Calculated properties

| crystal | symmetry | system | method | CBM depth below vacuum [eV] |
|---|---|---|---|---|
| SrLaBi2S6 | P21/c | (010) surface, ending in S over S (out of BiS), Bi (out of BiS) and S, from the bulk band edges | HSE06 | 3.85 |
| Ba$_{3}$Cu$_{3}$Sc$_{4}$O$_{12}$ | #140 | (100) face, outermost layer 2 O, subsurface Cu, from the bulk band edges | r2SCAN | 4.45 |